Calculated properties

tetragonal Y4ZrN5 (yttrium zirconium nitride) (I4/m, no. 87) by r2SCAN => mean on site force constant (Y) 219 N/m, mean on site force constant (Zr) 198 N/m, mean on site force constant (N) 155 N/m
monoclinic Ba2NiO6H6 (P21/c, no. 14) by r²SCAN+U => mean on site force constant (Ba) 116 N/m, mean on site force constant (Ni) 180 N/m, mean on site force constant (O) 336 N/m, mean on site force constant (H) 276 N/m
orthorhombic C2H6KN4O4P (Fdd2, no. 43) by r²SCAN+rVV10 => mean on site force constant (K) 30 N/m, mean on site force constant (C) 928 N/m, mean on site force constant (P) 992 N/m, mean on site force constant (O) 387 N/m, mean on site force constant (N) 794 N/m, mean on site force constant (H) 260 N/m
tetragonal Ti5Si3 (titanium silicide) (I4/mcm, no. 140) by r2SCAN => mean on site force constant (Ti) 163 N/m, mean on site force constant (Si) 183 N/m
hexagonal intermetallic PrNiIn (P-62m, no. 189) by r2SCAN => mean on site force constant (Pr) 84 N/m, mean on site force constant (Ni) 52 N/m, mean on site force constant (In) 88 N/m
tetragonal PtGaO4 (platinum gallium oxide) (I41md, no. 109) by r2SCAN => mean on site force constant (Pt) 730 N/m, mean on site force constant (Ga) 236 N/m, mean on site force constant (O) 267 N/m
orthorhombic Ba2Si (barium silicide) (Pnma, no. 62) by r2SCAN => mean on site force constant (Ba) 45 N/m, mean on site force constant (Si) 50 N/m
Ca5Ga3 (I4/mcm) by r2SCAN => mean on site force constant (Ca) 48 N/m, mean on site force constant (Ga) 57 N/m
post-perovskite SnCaO3 by r2SCAN => mean on site force constant (Ca) 135 N/m, mean on site force constant (Sn) 413 N/m, mean on site force constant (O) 190 N/m
orthorhombic AgInSnS4 (silver indium tin sulfide) (Imma, no. 74) by r2SCAN => mean on site force constant (Ag) 50 N/m, mean on site force constant (In) 122 N/m, mean on site force constant (Sn) 159 N/m, mean on site force constant (S) 124 N/m
triclinic Hg3Cs2Ge2S8 (P-1, no. 2) by r²SCAN+rVV10 => mean on site force constant (Cs) 24 N/m, mean on site force constant (Hg) 107 N/m, mean on site force constant (Ge) 262 N/m, mean on site force constant (S) 127 N/m
K2PbCu(NO2)6 (Fmmm) by r2SCAN => mean on site force constant (K) 13 N/m, mean on site force constant (Pb) 88 N/m, mean on site force constant (Cu) 140 N/m, mean on site force constant (N) 657 N/m, mean on site force constant (O) 352 N/m